Formula, Symmetry, Functional, E_surf [J m-2]
Pd₇In₅(401̄) slab, "C2/m, #12", DFT (r2SCAN), 1.1